Compound & System & Method & Remark & Result \\
\hline
amorphous Ga-Zn oxide (Ga:Zn = 1:1) & Zn atom (bonded to 4 O; 3.23 Å from the defect) at an O vacancy with one H 4.0 Å away (charge -1; as H on metal; the missing O was bonded to 2 Ga and 2 Zn; the metals nearest to the vacant site are Ga at 1.3 Å, Zn at 1.8 Å, Zn at 2.1 Å, Zn at 3.2 Å and Zn at 3.4 Å) & HSE06 on r2SCAN geometries & such values missed their lab check; a learned potential made the glass; metals trap two of the electrons & C_Q(⁶⁷Zn) 20.6 MHz \\
amorphous mixed oxide of indium, gallium and zinc in the atomic proportions 1:4:1 & Zn atom (bonded to 5 O; 3.02 Å from the defect) at an O vacancy holding one H (charge +1; as H on metal; the missing O was bonded to 2 Ga; nearest metals Ga at 1.8 Å, Ga at 2.4 Å, Zn at 2.7 Å, Ga at 2.9 Å and Zn at 3.0 Å) & HSE06 on r2SCAN geometries & such values missed their lab check; a learned potential made the glass; the sign means little, as η is near 1 & C_Q(⁶⁷Zn) -12.4 MHz \\
In-Zn-O in the amorphous phase (In:Zn at. ratio 1:2) & Zn atom (bonded to 4 O; to 3 O without the defect; 4.00 Å from the defect) at an O vacancy (charge +2; the missing O was bonded to 2 In and 2 Zn; nearest metals In at 2.4 Å, Zn at 2.5 Å, Zn at 2.7 Å, In at 2.8 Å and Zn at 2.9 Å) & LAK on r2SCAN geometries & such values missed their lab check; a learned potential made the glass; includes a lasting rearrangement of the glass; the sign means little, as η is near 1 & C_Q(⁶⁷Zn) 25.9 MHz \\
amorphous In-Ga-Zn oxide (In:Ga:Zn = 3:2:1) & Zn atom (bonded to 4 O at 1.94 to 2.08 Å), defect-free, quenched sample 5 & r2SCAN with semicore states & such values missed their lab check; a learned potential made the glass & C_Q(⁶⁷Zn) 22.6 MHz \\
amorphous mixed oxide of indium, gallium and zinc in the atomic proportions 2:1:2 & Zn atom (bonded to 4 O; to 5 O without the defect; 3.99 Å from the defect) at an O vacancy holding two H (charge 0; as two H on metals; the missing O was bonded to 2 In and 1 Zn; nearest metals Zn at 2.0 Å, In at 2.1 Å, Zn at 2.9 Å, In at 3.1 Å and Zn at 3.4 Å) & LAK on r2SCAN geometries & such values missed their lab check; a learned potential made the glass; includes a lasting rearrangement of the glass & C_Q(⁶⁷Zn) -25.7 MHz \\
Ga-Zn-O in the amorphous phase (Ga:Zn at. ratio 2:1) & Zn atom (bonded to 6 O; 3.43 Å from the defect) at an O vacancy holding two H (charge +2; as one H on metal and a hydroxyl; the missing O was bonded to 2 Ga and 2 Zn; nearest metals Ga at 1.7 Å, Ga at 2.3 Å, Zn at 2.4 Å, Zn at 2.5 Å and Ga at 3.5 Å) & HSE06 on r2SCAN geometries & such values missed their lab check; a learned potential made the glass & C_Q(⁶⁷Zn) 18.8 MHz \\
a-InGaZnO$_{4}$ (cooling rate 3 K/ps) & Zn atom (bonded to 3 O; to 4 O without the defect; 2.19 Å from the defect) at an O vacancy (charge +2; the missing O was bonded to 1 Ga and 2 Zn; nearest metals Zn at 2.2 Å, Ga at 2.7 Å, Zn at 2.8 Å, Zn at 3.0 Å and Ga at 3.5 Å) & HSE06 on r2SCAN geometries & such values missed their lab check; a learned potential made the glass; includes a lasting rearrangement of the glass & C_Q(⁶⁷Zn) 49.2 MHz \\
In-Zn-O in the amorphous phase (In:Zn at. ratio 1:3) & Zn atom (bonded to 4 O; 3.82 Å from the defect) at interstitial H (charge -1; as a hydroxyl; nearest metals Zn at 2.3 Å, Zn at 2.5 Å, Zn at 2.7 Å, In at 2.7 Å and In at 2.7 Å) & LAK on r2SCAN geometries & such values missed their lab check; a learned potential made the glass; it may ionize in a larger cell; metals trap two of the electrons, and in HSE06 such forms are almost never as stable as charge +1 & C_Q(⁶⁷Zn) 20.2 MHz \\
amorphous mixed oxide of indium, gallium and zinc in the atomic proportions 1:3:6 & Zn atom (bonded to 4 O; 3.08 Å from the defect) at an O vacancy holding two H (charge +2; as one H on metal and a hydroxyl; the missing O was bonded to 4 Zn; nearest metals Zn at 1.8 Å, Zn at 2.1 Å, Zn at 2.7 Å, Zn at 2.9 Å and Ga at 3.5 Å) & HSE06 on r2SCAN geometries & such values missed their lab check; a learned potential made the glass & C_Q(⁶⁷Zn) -18.8 MHz \\
In-Zn-O in the amorphous phase (In:Zn at. ratio 1:5) & Zn atom (bonded to 5 O; 3.75 Å from the defect) at an O vacancy (charge 0; the missing O was bonded to 1 In and 3 Zn; nearest metals Zn at 1.7 Å, Zn at 1.9 Å, Zn at 2.0 Å, In at 2.6 Å and Zn at 3.1 Å) & DFT-r2SCAN & such values missed their lab check; a learned potential made the glass; it may ionize in a larger cell & C_Q(⁶⁷Zn) -21.0 MHz; electric-field-gradient (EFG) asymmetry η 0.37 \\
amorphous mixed oxide of indium, gallium and zinc in the atomic proportions 2:1:3 & Zn atom (bonded to 4 O; 2.79 Å from the defect) at an O vacancy holding one H (charge -1; as H on metal; the missing O was bonded to 3 In and 1 Zn; nearest metals In at 2.0 Å, Zn at 2.4 Å, In at 2.4 Å, In at 2.5 Å and Zn at 2.9 Å) & HSE06 on r2SCAN geometries & such values missed their lab check; a learned potential made the glass; metals trap two of the electrons, and in HSE06 such forms are almost never as stable as charge +1; includes a lasting rearrangement of the glass & C_Q(⁶⁷Zn) 24.4 MHz \\
Ga-Zn-O in the amorphous phase (Ga:Zn at. ratio 1:5) & Zn atom (bonded to 4 O; 2.29 Å from the defect) at interstitial H (charge +1; as a hydroxyl; nearest metals Zn at 2.3 Å, Zn at 2.3 Å, Zn at 2.4 Å, Zn at 2.6 Å and Zn at 2.9 Å) & DFT-r2SCAN & such values missed their lab check; a learned potential made the glass & C_Q(⁶⁷Zn) -15.6 MHz; electric-field-gradient (EFG) asymmetry η 0.88 \\